r²SCAN with the gap of HSE06, with independent particles gives ZrHfON2 in Ibca, orthorhombic a highest principal refractive index n_max (532 nm) of 2.73.
r²SCAN with the gap of HSE06, with independent particles gives ordered PbHf0.75Ti0.25O3 in Pc, monoclinic a highest principal refractive index n_max (532 nm) of 2.39.
r²SCAN with the gap of HSE06, with independent particles gives SnTa2O6 in Cm a highest principal refractive index n_max (532 nm) of 2.38.
r²SCAN with the gap of HSE06, with independent particles gives TaZr3O3NS4 in P2_1, monoclinic a highest principal refractive index n_max (532 nm) of 2.96.
r²SCAN with the gap of HSE06, with independent particles predicts that GaLaN2 in P2_1/c, monoclinic has a highest principal refractive index n_max (532 nm) of 2.70.